Task: estimate the r2SCAN+rVV10 result for Ba2Ag3Ga (#44).
Answer: V/N 28.9 Å³ per atom

Task: estimate the DFT-r2SCAN result for AlB2-type scandium diboride (#191) (spin-orbit: if heavy).
Answer: intrinsic (phonon-limited) resistivity along the easy transport direction at 300 K 8.37 uOhm cm, ρ_max/ρ_min over crystal directions 1.11, phonon contribution to the resistivity at 77 K from Ziman's formula with the r2SCAN functional and any spin-orbit coupling (SOC) correction 0.22 uOhm cm, (1/ρ)(dρ/dT) of the phonon-limited resistivity at 300 K in r2SCAN with any SOC correction 0.556 % per K, r2SCAN Drude scattering time τ of electrons at 300 K, including any SOC correction 18.2 fs and r²SCAN intraband plasma frequency with spin-orbit coupling correction, if any 5.57 eV

Q: What does r2SCAN with the coupling to phonons give for BaRu2Ge2 (#70)?
A: The Sommerfeld coefficient γ (r2SCAN, SOC-corrected where applicable) is 4.70 mJ/(mol K²).

Task: estimate the strained cells' stresses (r2SCAN) result for Ag2Ga2TeSe3 (#5).
Answer: input longitudinal modulus for the AMSET calculation 77 GPa

Task: estimate the r2SCAN+U+rVV10 result for Tl2CuAsO4 (P21).
Answer: theoretical density 7.75 g/cm3 and decomposition energy (negative if stable) 14 meV per atom

Q: What does DFT-r2SCAN give for Tl2Mn3S6 (#12)?
A: The theoretical density is 5.30 g/cm3, the decomposition energy (negative if stable) is 4 meV per atom, the crystal binding energy relative to isolated atoms is 3.62 eV per atom and the DOS(EF) is 0.38 per eV per atom.

Q: What does DFT-r2SCAN give for a (110) slab of In2V2O7 (#12)?
A: The E_surf is 0.90 J m⁻².

Task: estimate the r2SCAN+rVV10 result for ordered CdSe0.2S0.8 (#82).
Answer: elastic shear modulus 16 GPa and Young's modulus (Y) 43 GPa

Q: What does r2SCAN+U with independent particles and r2SCAN+U's gap, where absorption reaches 1 per μm give for Ca3Mo2O7 (#9)?
A: The E(α = 1 μm⁻¹) is 1.64 eV.

Task: estimate the DFT-r2SCAN result for Ho3Tl4 (#148).
Answer: superconducting gap variation over the Fermi surface (r2SCAN) 22 %, clean-limit coherence length (r2SCAN) 94 nm, clean-limit London penetration depth (r2SCAN) 87 nm, λ × mean-squared phonon energy 49.2 meV² and logarithmic average phonon frequency ω_log in r2SCAN 5.6 meV

Q: What does DFT-r2SCAN give for Pt5ZnAs (#123)?
A: The r.m.s. velocity on the Fermi surface is 4.84 10⁵ m/s, the plasma frequency ωp along a is 4.26 eV, the Drude plasma frequency for E ∥ b is 4.26 eV and the plasma frequency for light polarized along c is 4.14 eV.

Q: What does an independent-particle absorption spectrum (r2SCAN, shifted to HSE06's gap) give for SrZn7O8 (#156) (gap: HSE06, wavelength: 532, thickness: 500)?
A: The computed offset of the absorption edge above Eg is 0.01 eV, the real refractive index (532 nm) is 2.07 and the birefringence Δn at 532 nm is 0.022.